DFT results

Hf2V2CN3 in C2/m, monoclinic, +2% biaxial strain in the (100) plane
functional: r²SCAN
largest V–ligand distance in the first coordination shell: 2.340 angstrom
lattice strain Δd/d0 of the (100) planes: -1.255 %

CuV2O6 in P-1, triclinic, -0.75% biaxial strain in the (010) plane
functional: PBEsol
largest V–ligand distance in the first coordination shell: 1.987 angstrom

W2MoVS8 in Pmm2, orthorhombic, -1% biaxial strain in the (010) plane
functional: PBE+D3(BJ)
largest V–ligand distance in the first coordination shell: 2.359 angstrom
lattice strain Δd/d0 of the (010) planes: 0.331 %

ZrVW in Imma, orthorhombic, -1% biaxial strain in the (001) plane
functional: PBE
largest V–ligand distance in the first coordination shell: 2.655 angstrom
lattice strain Δd/d0 of the (001) planes: 1.277 %

VPtNi in Imm2, orthorhombic, -1% uniaxial strain along [100]
functional: PBEsol
largest V–ligand distance in the first coordination shell: 2.705 angstrom
⟨ε⊥⟩: 0.293 %

VNbO4 in Cmmm, +3% biaxial strain in the (010) plane
functional: PBEsol
largest V–ligand distance in the first coordination shell: 2.026 angstrom
lattice strain Δd/d0 of the (010) planes: -1.375 %

WTiV2O8 in P2/m, monoclinic, at 8 GPa
functional: PBE
largest V–ligand distance in the first coordination shell: 2.003 angstrom
change in cell volume: -3.490 %

Li3VO4 in Pmn21, orthorhombic, at 6 GPa
functional: PBEsol
largest V–ligand distance in the first coordination shell: 1.711 angstrom
change in cell volume: -7.354 %